crystal; case; theory; remark; result
α-cristobalite SiO2(101) terminated by 4.9 non-geminal single silanol groups per nm²; "reaction O-La(iPrCp)2* + O3 → O-La(iPrCp)(iPrCpO3)* (oxidant's insertion; following O-H* + La(iPrCp)3 → O-La(iPrCp)2* + iPrCpH; the grafted La is bonded to two O and two OH of the surface), 1.63 nm² surface cell"; r²SCAN+rVV10; "not checked against measurements; an electron probably moves on adsorption; the reference surface relaxed to a lower form; the surface has already gained unpaired spins"; adsorption energy before reaction (negative if bound) -0.91 eV
rearranged form of amorphous Al2O3 with OH, then modified (added HCl: 5.4 per nm²); recoil ejection of AlCl3 from the surface, kick along the outward normal to the group AlCl3 as a whole, which has 1 Al-O bond to the surface and whose Al lies 1.57 Å below the highest atom, 1.11 nm² cell at 0 K; r²SCAN; "a learned potential made the glass; on a coarse k-mesh that may miss the band edges"; theoretical energy gap of the slab prior to the recoil event 4.59 eV
zinc-blende Al0.67Sc0.33N co-doped with 8.33% Si on the cation sublattice and 8.33% C on the anion sublattice; stress-free, Al28Sc16Si4C4N44 SQS supercell, one configuration; r²SCAN+rVV10; -; "effective coordination number of nitrogen 3.8; average bond length of N 1.943 Å; effective coordination number of carbon 3.6; average bond length of C 1.929 Å"
otherwise clean Si0.5Ge0.5(001)-(2×1) coherently strained to Si (−2.0% strain); "reaction SbH* → Sb* + H* (decomposition of an adsorbed fragment; the group's H moves to a surface Si atom that is two bonds from its site) bridging the two atoms of one dimer (Si and Si), 2.36 nm² surface cell"; r²SCAN+rVV10; one random arrangement of the alloy; interatomic distance of the newly created H-Si bond in the reaction product 1.49 Å